barium scandium tin fluoride BaScSnF [P4/nmm, No. 129] | SevenNet-0 (machine-learned potential) (remark: doubtful: it relaxed to a cell whose proportions differ from the given one's by over 8%) | Hill-averaged shear modulus GH 17.02 GPa | VRH Young's modulus 46.22 GPa | C11 69.21 GPa | C12 49.66 GPa | C13 45.81 GPa | C33 67.13 GPa
Zr-Cr-Cu compound Zr3Cr2Cu [Cmmm, No. 65] | PET-OMat-S (machine-learned potential) | Hill-averaged shear modulus GH 33.24 GPa | VRH Young's modulus 89.12 GPa | νH 0.341 | longitudinal sound velocity vl (polycrystalline) 4.427 km/s | transverse acoustic velocity vT in polycrystalline form 2.176 km/s | θD from the mean sound velocity 280.8 K
Y-Mn-In compound Y3Mn2In3 [P-62m, No. 189] | SevenNet-l3i5 (machine-learned potential) (remark: doubtful: it relaxed to a cell whose proportions differ from the given one's by over 8%) | Hill-averaged shear modulus GH 18.56 GPa | VRH Young's modulus 50.02 GPa | C11 83.48 GPa | C12 39.34 GPa | C13 49.73 GPa | C33 55.41 GPa
TaMoSi [Pnma] | PET-OMat-S (machine-learned potential) | Hill-averaged shear modulus GH 100.6 GPa | VRH Young's modulus 261.8 GPa | νH 0.301 | longitudinal sound velocity vl (polycrystalline) 5.702 km/s | transverse acoustic velocity vT in polycrystalline form 3.040 km/s | θD from the mean sound velocity 405.5 K
Mg2AuZn3 [R-3m] | PET-OMat-S (machine-learned potential) | Hill-averaged shear modulus GH 35.22 GPa | VRH Young's modulus 91.25 GPa | C11 120.0 GPa | C12 44.56 GPa | C13 52.73 GPa | C33 131.5 GPa
indium chromium gallium fluoride InCrGaF6 [C2, No. 5] | PET-OMat-S (machine-learned potential) | Hill-averaged shear modulus GH 10.83 GPa | VRH Young's modulus 28.87 GPa | νH 0.333 | longitudinal sound velocity vl (polycrystalline) 3.407 km/s | transverse acoustic velocity vT in polycrystalline form 1.706 km/s | θD from the mean sound velocity 219.9 K
Sc-Hf-Co compound ScHf3Co8 [R3m, No. 160] | MACE-MPA-0 (machine-learned potential) | Hill-averaged shear modulus GH 53.12 GPa | VRH Young's modulus 144.4 GPa | C11 245.1 GPa | C12 135.9 GPa | C13 130.8 GPa | C33 251.0 GPa
gallium aluminum nitride GaAl4N5 [Imm2, No. 44] | r2SCAN meta-GGA | Hill-averaged shear modulus GH 129.1 GPa | VRH Young's modulus 321.4 GPa | νH 0.244 | HV (empirical estimate) 19.50 GPa | longitudinal sound velocity vl (polycrystalline) 9.921 km/s
TaTe3Se [Ama2] | GGA-PBEsol | Hill-averaged shear modulus GH 23.02 GPa | VRH Young's modulus 58.39 GPa | νH 0.268 | longitudinal sound velocity vl (polycrystalline) 3.033 km/s | transverse acoustic velocity vT in polycrystalline form 1.706 km/s | θD from the mean sound velocity 188.4 K
Pb2Si11C [Imm2, No. 44] | PET-OMat-S (machine-learned potential) | Hill-averaged shear modulus GH 34.74 GPa | VRH Young's modulus 90.31 GPa | νH 0.300 | longitudinal sound velocity vl (polycrystalline) 5.417 km/s | transverse acoustic velocity vT in polycrystalline form 2.896 km/s | θD from the mean sound velocity 348.8 K
Au-Sn compound AuSn [P4/mmm, No. 123] | PET-MAD-S 1.6 (machine-learned potential) (remark: doubtful) | Hill-averaged shear modulus GH 3.79 GPa | VRH Young's modulus 11.19 GPa | C11 80.43 GPa | C12 77.67 GPa | C13 77.64 GPa | C33 80.29 GPa [measured: AuSn (δ, P63/mmc): Young's modulus = 87 GPa (bulk specimen, nanoindentation)]
Cd2Li2PSb [R3m, No. 160] | PET-OMat-S (machine-learned potential) | Hill-averaged shear modulus GH 24.74 GPa | VRH Young's modulus 61.81 GPa | C11 72.77 GPa | C12 26.27 GPa | C13 21.56 GPa | C33 85.48 GPa